We ran HSE06-D3(BJ) on r²SCAN+rVV10 geometries on one Ne atom on free-standing monolayer h-BN with a 16-atom hole (four rings, fused as in pyrene) whose 10 rim atoms each carry one H (the relaxed defect's two sides differ, and one is called the upper, in its physisorption well on the way in from above) and found that its computed occupied–unoccupied gap at the Brillouin-zone centre (122-atom periodic sheet) is 5.78 eV. When one Ne atom on free-standing monolayer 1H-MoSe2 with O in place of one Se of the upper face (in its physisorption well on the upper side) is calculated with HSE06-D3(BJ) on r²SCAN+rVV10 geometries, the computed occupied–unoccupied gap at the Brillouin-zone centre (81-atom periodic sheet) is 1.89 eV. We ran HSE06-D3(BJ) on r²SCAN+rVV10 geometries on a single Si atom on freestanding pristine 1L h-BN (at the penetration transition state) (remark: bonds of the sheet break open) and found that its computed occupied–unoccupied gap at the Brillouin-zone centre (72-atom periodic sheet) is 2.80 eV. When free-standing monolayer h-BN with a 16-atom hole (four rings, fused as in pyrene) whose 10 rim atoms each carry one H (in a 122-atom periodic cell of the sheet) is calculated with r²SCAN+rVV10, the computed gap between the filled and empty levels at Γ is 5.06 eV.